Calculated properties

crystal	symmetry	system	method	remark	result
α-cristobalite SiO2(101) with 4.9 single silanols per nm²	-	band of the bend of OH bonded to Si (mixed with the Si-O stretch of O bonded to B and Si; Si-O stretch of OH bonded to Si; 2 modes per cell) at the reacting site after the step O-H* + BCl3 → O-BCl2* + HCl, 1.6 nm² cell	DFT (PBEsol)	such values missed their lab check in r2SCAN+rVV10; the product may have lower forms	intensity-weighted ⟨ν̃_harm⟩ 863 1/cm
Ni substituting for Si at the coincidence interface of tetragonal MoSi₂(110) with Ti-terminated TiN(111)	-	solute coverage 1 atom per 0.71 nm², 4:9 coincidence cell, 0.1° rotation, TiN strained 0.9% and 0.6%	r2SCAN meta-GGA	not checked against measurements; an idealized interface, with no sites tried inside the TiN; the conductor would break within itself first	solute energy on the TiN fracture surface minus that on a substitutional site in bulk MoSi₂ -0.14 eV
amorphous oxide of Ga and Zn in the atomic ratio 1:5	-	O atom (of a hydroxyl; neighbours Zn at 2.03 Å (which has 4 O), Zn at 2.07 Å (5 O), Zn at 2.24 Å (4 O); H at 0.993 Å; 0.99 Å from the defect) at interstitial H (charge -1; as a hydroxyl; nearest metals Zn at 2.2 Å, Zn at 2.3 Å, Zn at 2.3 Å, Zn at 2.4 Å and Zn at 2.5 Å)	LAK ΔSCF on r2SCAN geometries	a learned potential made the glass; it may ionize in a larger cell; metals trap two of the electrons, and in HSE06 such forms are almost never as stable as charge +1; without the cell's charged background, about 0.2 eV higher per unit of positive charge	O 1s XPS binding energy shift vs. the mean over O atoms in the defect-free film 0.84 eV
wurtzite GaN	P63mc	interstitial B, charge +1, no free-carrier scattering, 1e20 defects/cm³, 300 K, relaxation-time approximation	HSE06 (partly with r2SCAN force constants) + T-matrix and Boltzmann transport	the same calculation in r2SCAN missed its lab check on dopants that give free carriers; the defect's scattering is probably a little low	upper cutoff frequency for 50% of the cumulative phonon thermal conductivity 2.1 THz; phonon MFP at 50% thermal conductivity accumulation 900 nm
bilayer of GaSe-type Ga2SeTe (Te-Ga-Ga-Se from the bottom) on SnSe2 with its upper layer shifted 7/12 of the cell's long diagonal from AbC CbbC stacking	-	stacking letters from the bottom up, uppercase anions and lowercase cations, common strained lattice, AbC AccA at a shift of 1/3	r2SCAN+rVV10	not checked against measurements; rough, as the gap is nearly or fully closed	energy relative to AbC AccA stacking 21.16 meV per unit cell; interlayer distance between facing atomic planes 3.453 Å; out-of-plane potential difference (top minus bottom, in vacuum) -123.1 mV
the aqueous cleavage of the Hf-O bond of Hf(OH)3-OHf(OH)3 (a cluster model of HfO2) by acid hydrolysis with H3O⁺	-	2 further explicit waters, etchant at 1 mol/L, hydrolysis	LC-ωPBE-D3(BJ)/SMD//B3LYP-D4	this method missed its lab check; includes the metal's uptake of water; the metal may hold too few waters; forms with a further bridge, which can be much lower, were left out	ΔG of the reactant complex vs. separated reactants (25 °C) -109.7 kJ mol⁻¹; free energy barrier to Hf–O bond breaking measured from the isolated reactants at 25 °C -54.3 kJ mol⁻¹; free energy of the product complex with respect to the isolated reactants at 25 °C -67.8 kJ mol⁻¹
diffusion of the pair of substitutional Ti and a vacancy on Si sites along the (211) twin boundary in C11b MoSi2	-	-	DFT (PBEsol)	not checked against measurements	defect segregation energy, E_seg, from the MoSi₂ bulk to the boundary (negative for attraction) -2.10 eV
uncoated rutile-phase TiO₂(110)	-	ordered monolayer of the carboxylic acid C7HF5O2 (R-COOH → RCOO* + H*, R = pentafluorophenyl, H* on a surface anion), Γ = 2.61 molecules nm⁻², 1/cell	r2SCAN+rVV10 on rev-vdW-DF2 geometries	this kind of calculation missed its lab check; sensitive to the slab's thickness; such changes were mostly too negative	vacuum level shift ΔE_vac on coating, excluding band bending -0.70 eV
an N vacancy near the interface of SiO2 on Si3N4 (model 2)	-	6.3 Å into the amorphous Si3N4 from interface 2, at a site bonded to 3 Si	TASK	one site in one model; the same calculation in HSE06 missed its lab check	+2/+1 CTL referenced to the VBM of amorphous Si₃N₄ 1.26 eV; 0/-1 CTL referenced to the VBM of amorphous Si₃N₄ 2.41 eV
Al-vacancy defect near the interface of pseudomorphically strained Al₀.₂₅Ga₀.₇₅N on GaN(0001)	-	6.1-Å depth in Al₀.₂₅Ga₀.₇₅N relative to interface 2, where Al₀.₂₅Ga₀.₇₅N meets the (0001̄) N-face of GaN, 4 bonds to N	HISS	one site in one model; the defect moves or rebonds away from this site; the same calculation in HSE06 missed its lab check	E(+4/+3) − E_V, with E_V of GaN 0.38 eV; E(+3/0) − E_V, with E_V of GaN 1.08 eV
MgZnO₂:Sn (Pmc2₁, No. 26) with Sn substituting for 3.12% of the Mg (6.6×10²⁰ cm⁻³)	-	ordered alloy supercell, periodic charge-neutral doping, pristine r2SCAN lattice constants, SOC not included	TASK on r2SCAN geometries	not checked against measurements	doping-induced energy shift of the bottom level of the split CB edge manifold -2.124 eV; spectral weight of the lowest CBM-derived level 12 %; doping-induced shift of the second-lowest level of the split conduction band edge 0.198 eV; unfolding weight of the second CBM sublevel in order of increasing energy 86 %
HfZrO₄	#4	Be substitutional on Hf, atomically ordered alloy	DD-RSH-CAM	this charge state isn't settled	r_min(Be–O), charge state q = 0 1.61 Å; displacement of Be from the lattice site in charge state 0 0.82 Å; r_min(Be–O), charge state q = -2 1.55 Å; displacement of Be from the lattice site in charge state -2 1.06 Å